| compound | case | method | remark | result |
|---|---|---|---|---|
| a-Si₃N₄ with 4.3 NH₂/nm² and 4.3 NH/nm² | reaction C9H22NO3Si* → C9H20O3Si + NH2* at a full inhibitor layer of (3-aminopropyl)triethoxysilane (bound by APTES → SiC9H22NO3* + H*; 1.7 per nm²), 1.16 nm² periodic slab model | rev-vdW-DF2//r2SCAN+rVV10 | r2SCAN+rVV10 missed its lab check on layers' densities and losses; its edge-sharing tetrahedra may be unusually reactive; one patch of a glass that a learned potential made; the slab has a lower form | reaction barrier 2.76 eV; reaction energy ΔE, products in the adsorbed state 0.55 eV; reaction energy to the separated products 1.61 eV; ΔE_des (gaseous product) 1.06 eV |
| wz-CoO(0001) with 5.7 bridging OH nm⁻², as a model of the native oxide on cobalt | reaction Ru(tmm)(CO)3 → Ru(tmm)(CO)2* + CO (Ru(tmm)(CO)3 = tricarbonyl(trimethylenemethane)ruthenium) at a full inhibitor layer of butylphosphonic acid (bound by BuPO3H2 → PC4H10O3* + H*; 2.8 per nm²), less one molecule per cell,, 10 Pa gas pressure, 1.40 nm² cell | transition-state theory on optB88-vdW//r2SCAN+rVV10 | not checked against measurements; a product has no bond to the surface, and might desorb; an unconfirmed saddle; this method nearly closes the oxide's gap; with estimated vibrations | log10 of the backward rate constant (s⁻¹) at 250 °C 3.3 |
| NiSi(010) (bare, space group Pnma, shortest axis b) | reaction [C4H9S]* + Ru(tmm)(CO)3 → [C4H9S]Ru(tmm)(CO)2* + CO (Ru(tmm)(CO)3 = tricarbonyl(trimethylenemethane)ruthenium) at a full inhibitor layer of butanethiol (bound by BuSH → C4H9S* + H*; 4.4 per nm²), 10 Pa gas pressure, 1.13 nm² cell | transition-state theory on r2SCAN+rVV10 | not checked against measurements; the slab has a lower form; with estimated vibrations | Arrhenius activation energy for desorption of the gaseous product at 250 °C 0.75 eV; log₁₀ of the Arrhenius prefactor for desorption of the gaseous reaction product, in s⁻¹, at 250 °C 16.1; decadic logarithm of the rate constant for release of the gaseous product from the surface in s⁻¹ at 250 °C 8.9 |
| SiOCH, modeled as methylated amorphous SiO₂ with 2.8 Si-CH₃ and 1.4 OH per nm² | reaction [C7H17NO2Si]H* + Ru(EtCp)2 → [C7H17NO2Si]Ru(EtCp)* + EtCpH (Ru(EtCp)2 = bis(ethylcyclopentadienyl)ruthenium) at a full inhibitor layer of (3-aminopropyl)triethoxysilane (bound by APTES + H* → SiC7H18NO2* + C2H6O; 0.7 per nm²), 10 Pa gas pressure, 1.45 nm² cell | transition-state theory on HSE06-D3(BJ)//r2SCAN+rVV10 | not checked against measurements; an unconfirmed saddle; one patch of a glass that a learned potential made; the separated products may be too high; the slab may have a lower form; with estimated vibrations | log10 of the net turnover frequency in s⁻¹ at 150 °C, neglecting competing reactions -22.7; log10 of the net turnover frequency in s⁻¹ at 250 °C, neglecting competing reactions -17.6; log10 of the net turnover frequency in s⁻¹ at 350 °C, neglecting competing reactions -14.4 |
| clean tungsten (110) surface | reaction SiMe2(tBu)(NMe2) → C8H20NSi* + H* (by C-H scission; SiMe2(tBu)(NMe2) = (tert-butyl)(dimethylamino)dimethylsilane), 1.13 nm² periodic slab model | optB88-vdW//r2SCAN+rVV10 | not checked against measurements | energy change from isolated reactants to adsorbed products, surface annealed -1.90 eV |
| amorphous HfO₂ surface with an OH density of 6.7 nm⁻² | reaction O-H* + B2H6 → O-B2H5* + H2, 10 Pa gas pressure, 1.19 nm² cell | transition-state theory on HSE06-D3(BJ)//r2SCAN+rVV10 | r2SCAN+rVV10 missed its lab check on sticking probabilities; a lower path may exist; one patch of a glass that a learned potential made; other bonds change too | log10 of the net turnover frequency in s⁻¹ at 150 °C, neglecting competing reactions -2.2; log10 of the net turnover frequency in s⁻¹ at 250 °C, neglecting competing reactions -1.7; log10 of the net turnover frequency in s⁻¹ at 350 °C, neglecting competing reactions -1.4; log10 of the net turnover frequency in s⁻¹ at 450 °C, neglecting competing reactions -1.2 |
| TiN(100) (clean surface) | bis(ethylcyclopentadienyl)ruthenium adsorbed on a full inhibitor layer of methanesulfonic acid (bound by MeSO3H → CH3SO3* + ½ H2; 5.6 per nm²), 10 Pa gas pressure, 1.78 nm² cell | transition-state theory on r2SCAN+rVV10 | not checked against measurements; with estimated vibrations | log10 of the equilibrium fractional coverage by the intact molecule at 250 °C, ignoring reactions -8.7 |
| NiAl(110) (clean surface) | reaction [C6H6N]* + Ru(EtCp)2 → EtCp* + [C6H6N]Ru(EtCp) (Ru(EtCp)2 = bis(ethylcyclopentadienyl)ruthenium) at a full inhibitor layer of aniline (bound by aniline → C6H6N* + ½ H2; 4.3 per nm²), less one molecule per cell,, 10 Pa gas pressure, 0.92 nm² cell | transition-state theory on optB88-vdW//r2SCAN+rVV10 | not checked against measurements; a higher saddle may lie on the way; a lower path may exist; crowded by its periodic images; from a constrained structure, not a true saddle; with estimated vibrations | base-10 logarithm of the unimolecular rate constant from the adsorbed state in s⁻¹ at 250 °C -24.9 |
| amorphous Ta₂O₅ surface with an OH density of 4.7 nm⁻² | reaction Ru(tmm)(CO)3 → Ru(tmm)(CO)2* + CO (Ru(tmm)(CO)3 = tricarbonyl(trimethylenemethane)ruthenium) at a full inhibitor layer of butylphosphonic acid (bound by BuPO3H2 + OH* → PC4H10O3* + H2O; 4.7 per nm²), 1.27 nm² periodic slab model | HSE06-D3(BJ)//r2SCAN+rVV10 | not checked against measurements; a structure isn't fully relaxed; from a constrained structure, not a true saddle; one patch of a glass that a learned potential made; other bonds change too; the inhibitors move aside, over an unknown barrier; the slab has a lower form | apparent activation energy relative to the separated reactants 9.89 eV; reaction barrier from the adsorbed state 10.40 eV; change in transition-state energy on inhibition, inhibited minus uninhibited, most favourable site on each surface 9.24 eV |
| bare Ru(0001) | bis(cyclopentadienyl)cobalt adsorbed on a full inhibitor layer of aniline (bound by aniline → C6H6N* + ½ H2; 1.9 per nm²), less one molecule per cell,, 1.57 nm² cell | transition-state theory on optB88-vdW//r2SCAN+rVV10 | not checked against measurements; with estimated vibrations | Arrhenius E_des for intact molecular desorption at 250 °C 1.29 eV; base-10 logarithm of the rate constant for desorption of the intact molecule in s⁻¹ at 150 °C 2.5; base-10 logarithm of the rate constant for desorption of the intact molecule in s⁻¹ at 250 °C 5.4; base-10 logarithm of the rate constant for desorption of the intact molecule in s⁻¹ at 350 °C 7.4 |
| H-terminated Si(110) (one H per top-layer Si atom) | reaction Si-H* + MoO2Cl2 → Si-MoO2Cl* + HCl, 1.25 nm² periodic slab model | optB88-vdW//r2SCAN+rVV10 | r2SCAN+rVV10 missed its lab check on barriers; a higher saddle may lie on the way; a spin crossing wasn't calculated; an unconfirmed saddle | reaction barrier from the adsorbed state 1.77 eV; apparent activation energy relative to the separated reactants 1.32 eV |
| bare Cu(111) | reaction C5H7N2* + H2 → IMe + H* at a full inhibitor layer of 1,3-dimethylimidazol-2-ylidene (bound by IMe → C5H7N2* + ½ H2; 3.4 per nm²), 1.48 nm² cell | r2SCAN+rVV10 | this method missed its lab check on layers' densities and losses; a higher saddle may lie on the way | reaction barrier from the adsorbed state 0.76 eV; apparent activation energy relative to the separated reactants 0.70 eV; largest barrier from any local minimum along the path 0.98 eV |
| clean platinum (111) surface | reaction HfCp(NMe2)3 → C11H22HfN3* + H* (by C-H scission; HfCp(NMe2)3 = (cyclopentadienyl)tris(dimethylamido)hafnium), 1.07 nm² periodic slab model | optB88-vdW//r2SCAN+rVV10 | r2SCAN+rVV10 missed its lab check on barriers; its electronic state is in doubt | reaction barrier from the adsorbed state 0.98 eV; apparent activation energy relative to the separated reactants -1.72 eV |
| bare TaN(100) (cubic, distorted) | tetrakis(dimethylamido)hafnium adsorbed on a full inhibitor layer of aniline (bound by aniline → C6H6N* + ½ H2; 3.9 per nm²), 10 Pa gas pressure, 1.54 nm² cell | transition-state theory on optB88-vdW//r2SCAN+rVV10 | not checked against measurements; its electronic state is in doubt; the ideal slab's distortion is peculiar to this cell; with estimated vibrations | log10 of the equilibrium fractional coverage by the intact molecule at 250 °C, ignoring reactions -6.8 |
| bare Co(0001) | reaction CCTBA → C12H9Co2O6* + H* (by C-H scission; CCTBA = dicobalt hexacarbonyl tert-butylacetylene), 1.47 nm² cell | r2SCAN+rVV10 | - | atoms-in-molecules (AIM) charge of the reacting C atom at the transition state -0.57 e; atoms-in-molecules (AIM) charge of the reacting H atom at the transition state -0.08 e |
| hydroxylated monoclinic ZrO₂(1̄11), with 4.5 bridging OH per nm², carrying the product of O-H* + MoO₂Br₂ → O-MoO₂Br* + HBr | reaction MoO2Br* + H2 → MoHOBr(OH)*, 1.33 nm² periodic slab model | r2SCAN+rVV10 | not checked against measurements | reaction barrier from the adsorbed state 1.73 eV; apparent activation energy relative to the separated reactants 1.55 eV; ΔEr for forming the adsorbed products from the non-interacting reactants 0.37 eV |